P6_3/mmc TaS2(0001)/Fm-3m K2Te(111) interface
functional: r2SCAN+rVV10 with HSE06 band edges
remark: this method failed a lab check: a barrier's change between two metals on one substrate
Ec − EF at the interface: 2.53 eV
EF − Ev at the interface: 0.248 eV

P6_3/mmc Tm(10-11)/Fm-3m CaF2(111) interface
functional: r2SCAN+rVV10 with HSE06 band edges
remark: this method failed a lab check: a barrier's change between two metals on one substrate; 4f levels left out
Ec − EF at the interface: 1.73 eV
EF − Ev at the interface: 7.77 eV

Fe(110)/SnO2-terminated BaSnO3(001)
functional: r2SCAN+rVV10 with HSE06 band edges
Ec − EF at the interface: -0.496 eV

SiGe(110)–K interface
functional: r2SCAN with HSE06 band edges
Ec − EF at the interface: 0.793 eV
EF − Ev at the interface: 0.241 eV

Fm-3m Pt(110)/P-3m1 CaI2(0001) interface
functional: r2SCAN+rVV10 with HSE06 band edges
remark: this method failed a lab check: a barrier's change between two metals on one substrate
Ec − EF at the interface: 1.81 eV
EF − Ev at the interface: 2.47 eV

Fm-3m Pt(111)/Pm-3m BaZrO3(110) interface, coincidence cell 3
functional: r2SCAN+rVV10 with HSE06 band edges
remark: this method failed a lab check: a barrier's change between two metals on one substrate
Ec − EF at the interface: 1.96 eV
EF − Ev at the interface: 2.71 eV

P-6m2 NbN(10-12) on Fm-3m CaO(100)
functional: r2SCAN+rVV10 with HSE06 band edges
remark: this method failed a lab check: a barrier's change between two metals on one substrate
Ec − EF at the interface: 2.06 eV
EF − Ev at the interface: 3.25 eV

P6/mmm YCu5(11-21)/P4_2/mnm TiO2(100) interface
functional: r2SCAN+rVV10 with HSE06 band edges
remark: this method failed a lab check: a barrier's change between two metals on one substrate
Ec − EF at the interface: 0.472 eV
EF − Ev at the interface: 2.90 eV